With RPBE, we obtain for the (001) Zr2CuSb3 surface (P-4m2) an adsorption energy of H by RPBE of -0.07 eV, an adsorption energy of OH by RPBE of 0.20 eV and an adsorption energy of H less that of OH by RPBE of -0.26 eV. With RPBE, we obtain for the (110) ordered Ta0.25Nb0.75 surface (Fm-3m) an adsorption energy of H by RPBE of -0.84 eV, an adsorption energy of OH by RPBE of -1.564 eV and an adsorption energy of H less that of OH by RPBE of 0.73 eV. Calculations on the (010) La5Cu6 surface (Cmmm) with RPBE yield an adsorption energy of H by RPBE of -0.46 eV, an adsorption energy of S by RPBE of -2.87 eV and an adsorption energy of H less that of S by RPBE of 2.41 eV. Calculations on the (011) surface of Lu3SiC (Cmcm) with RPBE yield an adsorption energy of H by RPBE of -1.04 eV. With RPBE, we obtain for the (100) La3Mg3Ni2 surface (C2/m) an adsorption energy of H by RPBE of -0.68 eV, an adsorption energy of S by RPBE of -3.14 eV and an adsorption energy of H less that of S by RPBE of 2.46 eV. Calculations on the (110) orthorhombic ruthenium diboride surface with RPBE yield an adsorption energy of H by RPBE of -0.49 eV, an adsorption energy of N by RPBE of -0.02 eV and an adsorption energy of H less that of N by RPBE of -0.465 eV. With RPBE, we obtain for the (0001) surface of 2H-WS2 (P63/mmc) an adsorption energy of H by RPBE of 1.94 eV, an adsorption energy of N by RPBE of 4.12 eV and an adsorption energy of H less that of N by RPBE of -2.19 eV. Calculations on the (121) Co4Cd surface (I4/m) with RPBE yield an adsorption energy of H by RPBE of -0.31 eV, an adsorption energy of OH by RPBE of -0.27 eV and an adsorption energy of H less that of OH by RPBE of -0.04 eV. Calculations on the (111) MoOsBe4 surface (F-43m) with RPBE yield an adsorption energy of H by RPBE of -0.58 eV, an adsorption energy of S by RPBE of -1.86 eV and an adsorption energy of H less that of S by RPBE of 1.28 eV. With RPBE, we obtain for the (0001) Mo2Ga2C surface (P63/mmc) an adsorption energy of H by RPBE of -0.30 eV, an adsorption energy of Cl by RPBE of -1.14 eV and an adsorption energy of H less that of Cl by RPBE of 0.84 eV. With RPBE, we obtain for SrGaAs (Pnma) an adsorption energy of H by RPBE of -0.01 eV. With RPBE, we obtain for the (100) perovskite GdTiO3 surface an adsorption energy of H by RPBE of -0.82 eV, an adsorption energy of N by RPBE of -1.58 eV and an adsorption energy of H less that of N by RPBE of 0.76 eV.